{"compound": "CH3CHOH adsorbed on Ru(0001) precovered with 11.8 F per nm²", "system": "1.02 nm² cell", "method": "rev-vdW-DF2", "remark": "this method missed its lab check on clean surfaces; includes a transfer of charge that depends on the cell, and is probably overstated; it binds differently on the clean surface", "ΔE_ads relative to the clean surface (positive = weaker adsorption) [eV]": -0.66}